DFT results

At the HSE06 on r2SCAN geometries level, a Zn atom (bonded to 4 O; 2.57 Å from the defect) at an O vacancy holding one H (charge +1; as H on metal; the missing O was bonded to 2 Ga and 2 Zn; nearest metals Zn at 1.7 Å, Ga at 1.7 Å, Ga at 2.3 Å, Zn at 2.6 Å and Zn at 3.6 Å) in amorphous InGaZnO4 (remark: such values missed their lab check; a learned potential made the glass) shows a quadrupole coupling C_Q of ⁶⁷Zn of -17.7 MHz.